Calculated properties

Tl₃AsSe₃ (thallium arsenic selenide) (R3m); r²SCAN+rVV10; formation energy: -0.3 eV/atom
Sn₂GeO₆ (Pbcn); DFT-HSE06; formation energy: -1.7 eV/atom
Sr₃Ca₂V₃O₁₃ (P2₁/m); r²SCAN+U; formation energy: -3.0 eV/atom
V₂O₅ (vanadium(V) oxide) (P2₁/c); r²SCAN+U; formation energy: -2.3 eV/atom [observed: V2O5 (Pmmn): formation enthalpy = -373 kcal/mol, or -2.31 eV/atom (298 K)]